When the gas-phase conversion of Al(CH₃)ClF to AlClF₂ via protonolysis by HF with release of CH₄ is calculated with PW6B95-D3(BJ)//ωB97X-D3(BJ) (remark: the same calculation in ωB97M-V missed its lab check on activation energies), the activation enthalpy at 298 K (from separated reactants, singlet path) is -20.3 kJ/mol.
We ran LAK + Landauer transport on F solute at the Σ = 27 (115)[1-10] symmetrical tilt boundary in face-centred cubic Cu (substituting for Cu, 1.0 solute atoms per nm²) (remark: the same calculation in r2SCAN missed its lab check on pure metals' clean boundaries; may depend on the cell's size; may not be converged; the boundary changed form in its last relaxation) and found that its specific resistance added to the clean boundary's is 0.087 fΩ m², its specific resistance is 0.211 fΩ m², its mean electron reflection probability is 19.2 % and its Landauer conductance per area is 0.9103 ×10¹⁵ S/m².
When Se at the site of a nitrogen dangling bond with three Al neighbours, near the interface of an Al₂O₃ on Al₀.₂₅Ga₀.₇₅N(0001) stack (1.3 Å into the Al0.25Ga0.75N from interface 2, the N face, (000-1), of Al0.25Ga0.75N against Al2O3) is calculated with HSE06 (remark: one site in one model; a metastable level; the carrier is trapped on other atoms nearby; this method missed its lab check), the transition level above valence band of Al0.25Ga0.75N (+1/0) is 0.62 eV.
We ran harmonic transition-state theory on r2SCAN+rVV10//rev-vdW-DF2 on the reaction N2H4* → NH2NH* + H* on Rh(211) precovered with 2.8 CH2CHCH2 per nm² (1.07 nm² cell) (remark: the same calculation in rev-vdW-DF2 missed its lab check on clean surfaces' barriers; any barrier to entering the layer is left out; the slab's lower magnetic state isn't used) and found that its log10 of the reaction probability per collision from the gas (300 °C, if the layer doesn't block it) is 0.0.
We ran r2SCAN on an In atom (bonded to 5 O; 3.64 Å from the defect) at interstitial H (charge -1; as H on metal; nearest metals Ga at 1.6 Å, Zn at 2.2 Å, Zn at 2.6 Å, Ga at 3.1 Å and Ga at 3.2 Å) in a-InGaZnO (In:Ga:Zn = 1:2:1) (remark: such values missed their lab check, which had only other elements; a learned potential made the glass; usually not the lowest form at this charge; includes a lasting rearrangement of the glass) and found that its quadrupole coupling C_Q of ¹¹⁵In is -84 MHz and its field-gradient asymmetry η is 0.69.
We ran r2SCAN+rVV10 on the reaction NH3(g) + C2H5* → NH2* + C2H6(g) (exchange with a surface group; the molecule's H atom bonds to the surface group's C atom, and the rest of the molecule stays on the surface) at a surface Al atom on H-terminated AlN(0001) apart from the reaction site (H on three top atoms in four, a neighbouring Al bears H, 1.00 nm² cell) (remark: not checked against measurements; a higher saddle may lie on the way; the barrier may be largely the molecule's release from another site) and found that its activation barrier (from the adsorbed state) is 1.42 eV, its transition-state energy (relative to the separated reactants) is -1.13 eV and its reverse barrier (from the adsorbed products) is 0.94 eV.
We ran HSE06 on r2SCAN geometries on an H atom (neighbours Zn at 1.66 Å (which has 3 O), In at 1.82 Å (4 O); nearest O at 2.37 and 2.72 Å) at an O vacancy with one H 3.4 Å away (charge -1; as H on metal; the missing O was bonded to 3 In and 1 Zn; the metals nearest to the vacant site are Ga at 1.6 Å, In at 1.7 Å, In at 2.4 Å, Zn at 3.0 Å and In at 3.6 Å) in a-InGaZnO (In:Ga:Zn = 2:1:1) (remark: such values missed their lab check, which had only other elements; a learned potential made the glass; metals trap two of the electrons, and in HSE06 such forms are almost never as stable as charge +1) and found that its quadrupole coupling C_Q of ²H is 0.065 MHz and its field-gradient asymmetry η is 0.43.
When a Se_P-V_In pair in zinc-blende indium phosphide (charge -1, spin 1/2, about Cs symmetry, nucleus: P with 3 In at 2.51 to 2.53 Å, 4.02 Å from the atom with the most spin, mean of 2 alike) is calculated with HSE06 (remark: the isotropic part lacks core polarization), the isotropic ³¹P hyperfine coupling a is 57.0 MHz and the axial ³¹P hyperfine coupling b (A∥ = a + 2b) is 6.59 MHz.
When a Zn atom (neighbours O at 1.97, 1.99 and 2.03 Å; H at 1.59 Å; nearest metal Zn at 2.75 Å; 1.59 Å from the defect) at an O vacancy with one H 3.9 Å away (charge -1; as H on metal; the missing O was bonded to 1 In and 3 Zn; the metals nearest to the vacant site are Zn at 1.5 Å, Zn at 1.7 Å, Zn at 1.8 Å, Zn at 2.6 Å and Zn at 2.9 Å) in amorphous In-Zn oxide (In:Zn = 1:3) is calculated with r2SCAN (remark: such values missed their lab check; a learned potential made the glass; metals trap two of the electrons, and in HSE06 such forms are almost never as stable as charge +1), the quadrupole coupling C_Q of ⁶⁷Zn is -22.9 MHz and the field-gradient asymmetry η is 0.17.
When an antipolar Pbca ZrO₂ (001) slab in vacuum (6 cation layers) (indexed on a 10.1 × 5.3 × 5.1 Å cell, bare, doped with 2 Y for Zr and 1 O vacancy per 53 Å² cell, dopants in the second cation layer) is calculated with r2SCAN on r2SCAN+rVV10 geometries (remark: the same calculation in r2SCAN+rVV10 missed its lab check; the doped film is only metastable with the dopants in the middle; includes a rearrangement of a face with the dopants in the middle), the segregation energy from the film's middle (negative if favorable) is -0.478 eV per Y.
We ran rev-vdW-DF2 on the band of the bend of OH bonded to Si (mixed with the Si-O stretch of OH bonded to Si; motion of the slab's own bonds; the lower in wavenumber of 2 such; 3 modes per cell) at the reacting site after the step Zn-O-H* + HfCl4 → Zn-O-HfCl3* + HCl (earlier: ZnMe2 binds at O-H and loses Me as CH4, then H2O replaces the grafted group's Me with OH, releasing CH4) on SiO₂(101) (α-cristobalite, 4.9 single silanols/nm²) (1.6 nm² cell) (remark: such values missed their lab check in r2SCAN+rVV10; the product may have lower forms) and found that its harmonic wavenumber (intensity-weighted mean) is 887 cm-1.
When an O atom (bonded to 3 In; 2.75 Å from the defect) at an O vacancy (charge +2; the missing O was bonded to 2 In and 2 Ga; nearest metals In at 2.1 Å, Ga at 2.2 Å, In at 2.2 Å, Ga at 2.5 Å and Ga at 3.7 Å) in a-InGaO (In:Ga = 2:1) is calculated with r2SCAN (remark: not checked against measurements; a learned potential made the glass; without the cell's charged background, about 0.2 eV higher per unit of positive charge; with the core hole its sign may differ), the initial-state O 1s binding-energy shift (relative to its element's mean in the defect-free film) is -0.15 eV and the initial-state O 1s binding-energy shift (relative to the same atom without the defect) is 0.52 eV.
We ran HSE06 on r2SCAN geometries on a Ga atom (bonded to 4 O; 3.59 Å from the defect) at two interstitial H from a split H2 (charge 0; as one H on metal and a hydroxyl; the metals nearest to either H are In at 1.9 Å, In at 2.4 Å, Ga at 2.4 Å, In at 2.5 Å and In at 2.9 Å) in a-InGaO (In:Ga = 3:1) (remark: such values missed their lab check; a learned potential made the glass; the sign means little, as η is near 1) and found that its quadrupole coupling C_Q of ⁷¹Ga is 21.3 MHz.
When the band of the antisymmetric N-H stretch of weakly hydrogen-bonded NH2 bonded to Si (2 modes per cell) at the reacting site after the step N-H* + Mo(NtBu)2(NMe2)2 → N-Mo(NtBu)2(NMe2)* + HNMe2 on β-Si₃N₄(0001) with surface densities of 6.0 nm⁻² for NH₂ and 6.0 nm⁻² for NH (1.5 nm² cell) is calculated with rev-vdW-DF2 (remark: such values missed their lab check in r2SCAN+rVV10; the product may have lower forms), the harmonic wavenumber (intensity-weighted mean) is 3492 cm-1.
We ran HSE06 on r2SCAN geometries on the recoil ejection of H from the surface of Si(100)(2×1) with H–Si–Si–H dimers after taking up 1.7 × 10¹⁴ HF/cm² (kick along the outward normal to the H atom, which has 1 H-Si bond to the surface and is outermost, 1.18 nm² cell at 0 K) (remark: the same calculation in r2SCAN missed its lab check on differences between elements' cohesive energies) and found that its frozen-atom removal energy (to take neutral H far away with every atom frozen) is 3.48 eV.
We ran RPBE on rescaled PBEsol geometries on a freestanding (100) thin film (t = 0.52 nm) of cubic nickel (Fm-3m, #225) (3 atomic layers, 300 K, current along [011]) (remark: not checked against measurements) and found that its ballistic conductance per width (Fermi level shifted by -0.2 eV) is 11.1 G₀/nm, its ballistic conductance per width (Fermi level shifted by -0.1 eV) is 10.9 G₀/nm, its ballistic conductance per width (Fermi level shifted by +0.1 eV) is 11.0 G₀/nm and its ballistic conductance per width (Fermi level shifted by +0.2 eV) is 9.59 G₀/nm.
When the reaction RhF6* → RhF5* + F* on Si-terminated MnP-type RhSi(011) (axes b < a < c) precovered with 3.8 N(CH3)2 per nm² (1.58 nm² cell) is calculated with harmonic transition-state theory on RPBE//rev-vdW-DF2 (remark: the layer rearranges into a higher form than its reference, and a lower one may exist; may be too fast, as any rise to the separated fragments isn't counted), the log10 of the forward rate constant in s⁻¹ (200 °C) is 11.6, the log10 of the forward rate constant in s⁻¹ (300 °C) is 11.8 and the log10 of the forward rate constant in s⁻¹ (400 °C) is 12.0.
When a Hf_Ge-V_Ge pair in quartz-type germania (in its lowest form at each charge) is calculated with DD-r2SCAN (remark: the supercell may bias an open shell's anisotropy; depends on the cell's size; not checked against measurements), the slope of the formation energy with tensile biaxial strain in the (001) plane (charge -1, Fermi level at the valence band top) is -44 meV/%, the slope of the formation energy with tensile strain under uniaxial stress along [100] (charge -1, Fermi level at the valence band top, minimum over orientations) is -113 meV/% and the slope of the formation energy with tensile strain under uniaxial stress along [100] (charge -1, Fermi level at the valence band top, maximum over orientations) is 87 meV/%.
We ran r2SCAN on r2SCAN+rVV10 geometries on a surface Ni atom (bonded to 5 Si, and to I of the adsorbate; 0.1 Å above the adsorbate-free surface's top heavy atom) beside reacted TiI4 (split into I2Ti (on Ni and Si), I (on Si) and I (on Ni)) on pristine NiSi(010) in the Pnma setting with b as the smallest lattice parameter (coverage 0.89 per nm²) (remark: the thin slab distorts; the surface is metastable, as it has a lower form; other products may be lower) and found that its Bader charge of Ni (ground state) is -0.18 e and its Bader charge of Ni (with the core hole, counting its charge) is 0.13 e.
When the V_Ru–He complex in tetragonal Ru₂Al₃ (I4/mmm, #139) (He next to 9 Al and 5 Ru, including the vacancy's formation, He taken from He gas, removed Ru referred to the pure element) is calculated with PBEsol on rescaled r2SCAN geometries (remark: not checked against measurements), the solution energy (without zero-point energy) is 3.83 eV and the solution energy (with zero-point energy from r2SCAN) is 3.91 eV.
When the ligand transfer F* + In(CH3)3 → CH3* + InF(CH3)2, which hands CH3 to a top Al atom (originally bonded to 2 O and 2 F) on fluorinated (0001)-oriented alpha-phase Al₂O₃, fluorine areal density 10.2×10¹⁴ cm⁻² (1.37 nm² cell) is calculated with r2SCAN+rVV10 (remark: the starting site has a lower form), the length of the new C-Al bond in the product is 1.91 Å.
We ran optB86b-vdW on r2SCAN geometries on Sn impurity in cubic ScAl (Pm-3m, #221) (rich limits set by the pure elements or spontaneous vacancies, ignoring other compounds) (remark: the same calculation in r2SCAN missed its lab check; may not be converged with the cell's size; this route is in doubt) and found that its equilibrium activation energy of diffusion by Sc vacancies, from its most stable site (Sc-rich) is 4.38 eV and its equilibrium activation energy of diffusion by Sc vacancies, from its most stable site (Al-rich) is 1.53 eV.
When Fe_Ti in rutile titanium dioxide (P4₂/mnm, #136) (net spin 4 μB at charge 0 and 5 μB at charge -1) is calculated with HISS (remark: a lower electronic state was found; depends on the cell's size; such values missed their lab check), the relaxation energy (charge 0, from the geometry of charge -1) is 1.13 eV, the Huang Rhys factor (charge 0, from the geometry of charge -1) is 25, the effective phonon energy (charge 0, along the 0/-1 configuration coordinate) is 39 meV, the relaxation energy (charge -1, from the geometry of charge 0) is 1.44 eV, the Huang Rhys factor (charge -1, from the geometry of charge 0) is 31 and the effective phonon energy (charge -1, along the 0/-1 configuration coordinate) is 41 meV.
When SiH₃CH₃(ads) → SiH₂CH₃(ads) + H(ads) over Cl-precovered (7.2 per nm²) Ru/Si-terminated RuSi(110) of the CsCl type (0.97 nm² cell) is calculated with optB88-vdW//rev-vdW-DF2 (remark: not checked against measurements; the layer rearranges into a higher form than its reference, and a lower one may exist; the surface itself rearranges), the reaction energy (each species adsorbed separately) is 0.11 eV.
When dissolved Ca in NbAl3 (I4/mmm) (rich limits set by the pure elements or spontaneous vacancies, ignoring other compounds) is calculated with optB86b-vdW on r2SCAN geometries (remark: the same calculation in r2SCAN missed its lab check), the equilibrium activation energy of diffusion by Al vacancies, from its most stable site (Nb-rich) is 2.91 eV and the equilibrium activation energy of diffusion by Al vacancies, from its most stable site (Al-rich) is 5.16 eV.
We ran harmonic transition-state theory on optB88-vdW//rev-vdW-DF2 on the reaction Cu(CF2C(O)CHC(CF3)O)(cod)* → Cu(cod)* + CF2C(O)CHC(CF3)O* on Al/Cu-terminated η2-CuAl(001) (axes b < c < a) (cod: 1,5-cyclooctadiene) (remark: the same calculation in rev-vdW-DF2 missed its lab check on barriers) and found that its log10 of the forward rate constant in s⁻¹ (200 °C) is 9.9, its log10 of the forward rate constant in s⁻¹ (300 °C) is 10.7, its log10 of the forward rate constant in s⁻¹ (400 °C) is 11.2 and its log10 of the backward rate constant in s⁻¹ (300 °C, per site at unit coverages) is 5.5.
When Zn on Y's site next to a vacancy of Y in cubic Y2O3 (Ia-3) (in the lowest form on its migration path) is calculated with HSE06 (remark: the pair may not be bound; a rival form or path lies close; not checked against measurements), the relaxation volume (charge -4, Fermi level at the valence band top) is 14.1 Å³ and the relaxation volume (charge -4, Fermi level at the conduction band bottom) is -4.4 Å³.
We ran HSE06 on a F_O-La_Zr pair in ordered Hf₀.₅Zr₀.₅O₂ (Pc, #7) (polar orthorhombic phase, Hf and Zr in alternate (001) planes, charge +1, spin 1/2, on the O site with 2 Hf and 1 Zr at a mean 2.11 Å, about C1 symmetry, nucleus: Hf with 7 O at 2.01 to 2.33 Å, 2.09 Å from the atom with the most spin) (remark: a lower, rearranged state exists) and found that its net spin on the atom (in its Voronoi cell) is -0.012 electrons, its net s spin on the atom (in its PAW sphere) is -0.001 electrons, its net p spin on the atom (in its PAW sphere) is -0.001 electrons and its net d spin on the atom (in its PAW sphere) is -0.011 electrons.
We ran r2SCAN on an In atom (bonded to 6 O; 3.08 Å from the defect) at interstitial H (charge -1; as a hydroxyl; nearest metals In at 2.6 Å, In at 2.7 Å, In at 2.7 Å, In at 3.0 Å and In at 3.1 Å) in a-InGaZnO (In:Ga:Zn = 4:1:1) (remark: such values missed their lab check, which had only other elements; a learned potential made the glass; it may ionize in a larger cell; metals trap two of the electrons, and in HSE06 such forms are almost never as stable as charge +1) and found that its quadrupole coupling C_Q of ¹¹⁵In is 85 MHz and its field-gradient asymmetry η is 0.58.
We ran ωB97X-D3(BJ) on the gas-phase reaction MoCp2 + Si(OH)(CH3)(OSiH3)2 → MoH(OSi(CH3)(OSiH3)2)Cp2 (second reactant: a molecular model of a silanol beside a methyl; surface modeled: a low-k organosilicate) and found that its reaction entropy at 298 K and 1 bar is -236.2 J/(mol K) and its zero-point contribution to the reaction enthalpy is 11.1 kJ/mol.
We ran HSE06 on Al-site vanadium in cubic ordered Ga₀.₇₅Al₀.₂₅P (P-43m, #215) (an ordered alloy, with the pure elements as reservoirs) (remark: a hybrid suits this metal reservoir poorly; not checked against measurements) and found that its formation energy with Fermi level in mid gap is 0.61 eV, its most stable charge with Fermi level in mid gap is 0.00 e, its formation energy with Fermi level at valence band top (charge 0) is 0.61 eV and its formation energy with Fermi level at valence band top (charge -1) is 2.33 eV.
When a Ga atom (neighbours O at 1.82, 1.86 and 1.87 Å; nearest metal Zn at 2.97 Å; 1.9 Å from the defect) with the most spin in its sphere at an O vacancy holding one H (charge 0; as H on metal; the missing O was bonded to 1 In, 2 Ga and 1 Zn; nearest metals Ga at 1.9 Å, Zn at 2.1 Å, Ga at 2.5 Å, In at 2.7 Å and Ga at 3.3 Å) in amorphous In-Ga-Zn oxide (In:Ga:Zn = 2:3:1) is calculated with r2SCAN (remark: a learned potential made the glass; it may ionize in a larger cell; this form is never the stable one in HSE06), the net s spin on the atom (in its PAW sphere) is 0.077 electrons, the net p spin on the atom (in its PAW sphere) is 0.065 electrons and the net d spin on the atom (in its PAW sphere) is 0.014 electrons.